a polar-face SiO2/4H-SiC structure with one C atom near the interface replaced by Si (depth 0.4 Å in 4H-SiC from interface 2, C-face (000-1) 4H-SiC/SiO2, 4-fold Si-coordinated site) was studied in HSE06 hybrid DFT (remark: one site in one model), where its net spin moment, q = -1 equals 1 μ_B, its Si–Si bond length, the shortest bond of the Si atom, in charge state -1 equals 2.181 Å, its intrinsic atomic orbital charge, Si atom, q = -1 equals -0.28 e and its maximum on-site spin moment from Hirshfeld partitioning, on Si, charge state -1 equals 0.56 μ_B.

Within HSE06 hybrid DFT, H interstitial near the interface of noncrystalline SiO2 on noncrystalline InGaZnO4 (model 2) (within amorphous InGaZnO4, 3.5 Å off interface 2, attached to 1 O in charge state q = +1, to 1 Ga and 1 In in charge state q = -1) (remark: one site in one model; a charge may be bound only by the small cell) is found to have a net spin moment, q = 0 of 1 μ_B, a d_min of the H atom (bond to Ga, q = 0) of 1.692 Å, an intrinsic atomic orbital charge, H atom, q = 0 of -0.21 e and a maximum on-site spin moment from Hirshfeld partitioning, on O, charge state 0 of 0.64 μ_B.

an interstitial H defect in the near-interface region of model 3 of the SiO2/Si(001) stack (interface 1, 8.3 Å deep in Si, 2 bonded Si neighbours when charged +1, 1 when charged -1) was studied in HSE06 hybrid DFT (remark: one site in one model), where its net spin moment, q = 0 equals 1 μ_B, its d_min of the H atom (bond to Si, q = 0) equals 1.61 Å, its intrinsic atomic orbital charge, H atom, q = 0 equals -0.11 e and its maximum on-site spin moment from Hirshfeld partitioning, on Si, charge state 0 equals 0.19 μ_B.